Computed values

formula & space group & system & theory & result \\
\hline
RbSrAu3 & No. 63 & - & DFT (r2SCAN) & formation energy -0.56 eV/atom \\
Ag2CdGeS4 & No. 33 & - & r2SCAN+rVV10 & volume 22.7 Å³/atom \\
TaW2As & No. 129 & - & DFT (r2SCAN) & formation energy -0.20 eV/atom \\
CaMnSiO5 & No. 15 & - & hybrid DFT (HSE06) & calculated least direct gap 3.43 eV \\
TiCo2Ni (111) & No. 123 & slab: large & RPBE & adsorption energy of N by RPBE -0.95 eV \\
CdZn2BeTe4 & No. 121 & Sb-for-Te substitution & the study of a defect (r2SCAN+rVV10, against HSE06's band edges, with one trapped carrier's self-interaction removed) & defect's formation energy in mid-gap, under the growth that favours it 0.21 eV \\
Ni9Al2O12 & No. 12 & - & r2SCAN+U & shear modulus 109 GPa; Young's modulus 277 GPa \\
NiIn3V4O16 & No. 2 & - & r2SCAN+U & formation energy -2.07 eV/atom \\
Co4Si3P & No. 146 & - & DFT (r2SCAN) & calculated band gap 0.00 eV \\
TiCoCu2 (001) & No. 59 & - & DFT (r2SCAN) & work function 4.66 eV \\
Sn2(OH)Cl2F3 & No. 1 & - & the RPA on parting layers (on PBEsol's orbitals, with r2SCAN+rVV10's spacing and relaxation) & exfoliation energy by the RPA 30.0 meV/Å² \\
Zr2N2Te & Immm & - & DFT (r2SCAN) & net magnetic moment 0.00 μB/atom \\
KNi2P4 & I4/mmm & (101) surface, no spin & DFT (r2SCAN) & work function 3.04 eV \\
MgZr12CdC6Te4 & No. 174 & - & DFT (r2SCAN) & density 6.86 g/cm³; cohesive energy 6.12 eV/atom; states at Fermi level 0.304 per eV per atom \\
AlSi4C4N & No. 26 & - & hybrid DFT (HSE06) & calculated band gap 3.29 eV \\
Be3InBP4 & P-43m & - & DFT (r2SCAN) & calculated band gap 0.00 eV \\